{"compound": "orthorhombic Nb3TaN4", "space_group": "Imm2", "system": "(100) surface plane, 7.4 Å slab", "method": "PBE", "vacuum work function [eV]": 3.96}
{"compound": "TiSi2-type TiGe2", "system": "(010) surface plane, 4.3 Å slab", "method": "vdW-DF2", "vacuum work function [eV]": 4.63}
{"compound": "face-centered cubic Au", "system": "(111) surface plane, 9.4 Å slab", "method": "PBEsol", "vacuum work function [eV]": 5.26, "experimental value": "work function = 5.3 eV (single crystal, (111) face)"}
{"compound": "trigonal Rh3Si2", "space_group": "P-3m1", "system": "(0001) surface plane, 5.0 Å slab", "method": "optB88-vdW", "vacuum work function [eV]": 4.77}
{"compound": "rock salt InN", "system": "(001) surface plane, 9.3 Å slab", "method": "r2SCAN", "vacuum work function [eV]": 4.31}
{"compound": "orthorhombic W2Ta", "space_group": "Fmmm", "system": "(001) surface plane, 20.3 Å slab", "method": "WC", "vacuum work function [eV]": 4.59}
{"compound": "monoclinic Ni3Pd", "space_group": "P21/m", "system": "(010) surface plane, 3.6 Å slab", "method": "PBEsol", "vacuum work function [eV]": 5.13}
{"compound": "tetragonal Cr2Nb2CN", "space_group": "P4mm", "system": "(110) surface plane, 8.5 Å slab", "method": "PBE", "remark": "doubtful", "vacuum work function [eV]": 3.85}
{"compound": "AuZnGa", "system": "(10-10) film, about 12 Å thick (on the ordered crystal's own axes), with Cu for the outermost Au", "method": "PBEsol", "vacuum work function [eV]": 4.57}
{"compound": "orthorhombic TiSi", "space_group": "Cmmm", "system": "(010) surface plane, 8.3 Å slab", "method": "PW91", "vacuum work function [eV]": 3.61}
{"compound": "monoclinic Sn4CuAu3", "space_group": "C2/m", "system": "(100) surface plane, 10.8 Å slab", "method": "PBEsol", "vacuum work function [eV]": 4.61}
{"compound": "orthorhombic Pb2MoZrHf2", "space_group": "Immm", "system": "(001) surface plane, 7.6 Å slab", "method": "PBEsol", "vacuum work function [eV]": 4.14}
{"compound": "cubic CoVSi", "space_group": "F-43m", "system": "(110) surface plane, 3.8 Å slab", "method": "r2SCAN", "vacuum work function [eV]": 4.40}
{"compound": "rock-salt TiN", "space_group": "Fm-3m", "system": "(110) surface, 10.4 Å film", "method": "PBEsol", "vacuum work function [eV]": 3.22, "experimental value": "TiN (Fm-3m): work function = 3.74 eV (approximate value)"}
{"compound": "orthorhombic MoW2Si6", "space_group": "Immm", "system": "(001) surface plane, 9.7 Å slab", "method": "LDA", "vacuum work function [eV]": 5.11}
{"compound": "monoclinic AuCu", "space_group": "C2/m", "system": "(010) surface plane, 9.6 Å slab", "method": "PBE", "vacuum work function [eV]": 4.68}
{"compound": "Nb2AsP", "space_group": "Imm2", "system": "(100) surface, 10.2 Å film", "method": "WC", "vacuum work function [eV]": 4.32}
{"compound": "RhGe", "system": "(100)-cut slab, thickness ~9 Å, As replacing the outermost Ge atoms", "method": "WC", "vacuum work function [eV]": 4.81}
{"compound": "Ag", "system": "(0001)-cut slab, thickness ~12 Å, Cu replacing the outermost Ag atoms", "method": "BLYP", "vacuum work function [eV]": 4.10}
{"compound": "tetragonal NbTiN2", "space_group": "I41/amd", "system": "(001) surface plane, 10.7 Å slab", "method": "optB88-vdW", "vacuum work function [eV]": 3.43}
{"compound": "TiMoCS", "space_group": "P-6m2", "system": "(11-20) surface, 8.0 Å film", "method": "PBE", "vacuum work function [eV]": 4.65}
{"compound": "Ac", "system": "(110) film, about 10 Å thick", "method": "rev-vdW-DF2", "vacuum work function [eV]": 2.99}
{"compound": "monoclinic Nb2TiHf3N6", "space_group": "C2/m", "system": "(100) surface plane, 20.0 Å slab", "method": "PBE", "vacuum work function [eV]": 2.60}
{"compound": "Li2RhPtGa4", "space_group": "R-3m", "system": "(10-10) surface, 6.3 Å film", "method": "PBE", "vacuum work function [eV]": 4.10}
{"compound": "beta-SbO2", "space_group": "C2/c", "system": "(110) surface plane, 10.1 Å slab", "method": "PBEsol", "vacuum work function [eV]": 5.86}
{"compound": "hexagonal MoN", "space_group": "P63/mmc", "system": "(11-20) surface plane, 4.2 Å slab", "method": "LDA", "vacuum work function [eV]": 4.20, "experimental value": "MoN (phase not stated): work function = 5.33 eV (capacitor top electrode material)"}
{"compound": "hexagonal ZrN", "space_group": "P63/mmc", "system": "(10-10) surface plane, 11.0 Å slab", "method": "rVV10", "vacuum work function [eV]": 3.84, "experimental value": "ZrN (Fm-3m): work function = 3.9 eV"}
{"compound": "trigonal Tl2CO", "space_group": "P3m1", "system": "(11-20) surface plane, 5.8 Å slab", "method": "PBE", "remark": "doubtful", "vacuum work function [eV]": 4.94}
{"compound": "monoclinic PtTiSe2Te2", "space_group": "Pm", "system": "nanosheet, 2 ML", "method": "optB88-vdW", "remark": "doubtful", "vacuum work function [eV]": 4.38}
{"compound": "hexagonal GaNiTi", "space_group": "P-62m", "system": "(10-10) surface plane, 11.6 Å slab", "method": "PBEsol", "vacuum work function [eV]": 4.33}
{"compound": "CsCl-type AgSc", "system": "(110) surface plane, 14.4 Å slab", "method": "PBEsol", "vacuum work function [eV]": 3.69}
{"compound": "rhombohedral GeSb2Se2Te2", "space_group": "R-3m", "system": "(10-11) surface plane, 3.5 Å slab", "method": "PBEsol", "vacuum work function [eV]": 4.79}